[r2SCAN molecular dynamics] amorphous SiO2 with 1.4 free OH per nm², one impact of a neutral 5 eV H atom, incident along the normal, on a line that passes 0.34 Å from O 0.6 Å below the top and 1.46 Å from Si 1.2 Å below the top, slab at 0 K, depths below the host's highest atom, negative above it (remark: one trajectory, not a mean; a learned potential made the glass): instantaneous separation r between the projectile and its nearest neighbour at 12.4 fs = 1.69 angstrom, instantaneous separation r between the projectile and its nearest neighbour at 14.7 fs = 2.36 angstrom, instantaneous separation r between the projectile and its nearest neighbour at 17 fs = 2.85 angstrom, instantaneous separation r between the projectile and its nearest neighbour at 19.3 fs = 3.13 angstrom
[ωB97M-V/SMD//B3LYP-D4 with no outer waters] [Co(OH)2(H2O)4]⁺ cation in water, S = 0 state in an octahedral environment: Co-OH bond order (Wiberg) = 0.57, lowest Co–H2O bond order (Wiberg) = 0.23, Co–H₂O Wiberg bond order (highest value) = 0.32
[DFT-r2SCAN] amorphous Ga2O3 (a-Ga2O3), Ga atom (neighbours O at 1.83, 1.91, 1.91, 1.92 and 2.15 Å; nearest metal Ga at 2.96 Å; 4.05 Å from the defect) at an O vacancy (charge +1; the missing O was bonded to 3 Ga; nearest metals Ga at 1.7 Å, Ga at 2.0 Å, Ga at 2.3 Å, Ga at 3.1 Å and Ga at 3.2 Å) (remark: a learned potential made the glass; this form is never the stable one in HSE06): atomic s spin population ρs in the PAW sphere = 0.002 electrons, p-electron spin moment of the atom within its PAW sphere = 0.002 electrons, d-orbital spin population in the atom's PAW sphere = 0.001 electrons
[DLPNO-CCSD(T)/CBS//B3LYP-D4 plus ωB97M-V/SMD solvation] process CH3C(O)OOH + Si(GeH3)2(OSiH3)2 → CH3COOH + Si(GeH3)(OGeH3)(OSiH3)2 in the aqueous phase, pure water as a continuum only, non-dissociated solutes at 1 mol/L (remark: checked against only a few measurements): reaction Gibbs energy ΔrG at 25 °C = -478.7 kJ/mol
[r2SCAN+rVV10] S substituting for N at the 180° domain wall on (10-10) in wurtzite AlN, inversion domain boundary of zigzag IDB* type, charge state +1, wall area per defect 93 Å² (remark: not checked against measurements; uncorrected for its images' field, which can attract the wall): magnitude of the energy change of the defect from one domain to the other = 0.000 eV
[ωB97M-V//ωB97X-D3(BJ)] gas-phase dissociative ionization e⁻ + MgEt(OH) → MgEt⁺ + OH + 2 e⁻ (remark: not checked against measurements): thermochemical threshold at 0 K = 11.11 eV
[PBE0-D3(BJ)//ωB97X-D3(BJ)] gaseous SiH2(NH2)2, name: diaminosilane (remark: not checked against measurements): vertical ionization energy = 9.32 eV, ionization energy (adiabatic) = 8.78 eV
[rev-vdW-DF2//r2SCAN+rVV10] SiH2(NMe2)2 adsorbed on hydroxylated monoclinic HfO2(-111), with 2.3 terminal OH and 2.3 bridging OH per nm², coverage 0.76 per nm², intact (remark: not checked against measurements; a bond of the surface opens): adsorption energy, negative when adsorption is favourable = -1.06 eV
[DFT-HSE06] diamond cubic Si [Fd-3m], Cu on Si's site, charge 0, spin 1/2, about Cs symmetry, nucleus: Si with 3 Si at 2.32 to 2.39 Å and 1 Cu at 2.33 Å, 3.67 Å from the atom with the most spin (remark: not the lowest state that a search found; not HSE06's ground state; may be spin-contaminated; sensitive to the k-mesh; rough, as it's sensitive to the k-mesh; the isotropic part lacks core polarization): isotropic ²⁹Si hyperfine parameter A_iso = 103 MHz, anisotropic part b of the silicon-29 hyperfine interaction (where A∥ = a + 2b) = 20.8 MHz
[ωB97M-V//ωB97X-D3(BJ)] gaseous Se(OEt)2, name: diethoxoselenium (remark: not checked against measurements; spin-contaminated): anion VDE = 2.79 eV
[PBEsol on r2SCAN geometries] (0001) facet of a graphite crystal, one impact of a neutral 14 eV Ar atom, angle to normal: 60°, impact parameters: 1.62 Å and 0.99 Å (two top-layer C atoms), slab temperature: 0 K, time: at max. force on projectile (remark: not checked against measurements; one trajectory, not a mean): potential energy change ΔE_pot from the resting slab and far-off projectile = 2.26 eV
[PBEsol on r2SCAN geometries] RuAl [Pm-3m], Si on Al's site at the antiphase boundary on (112), with a shift of 1/2[11-1], after sliding sideways from the ideal structure (remark: not checked against measurements): segregation energy at the site closest to the fault plane (negative = bound) = 0.212 eV, minimum segregation energy among sites near the fault, negative if attractive = 0.187 eV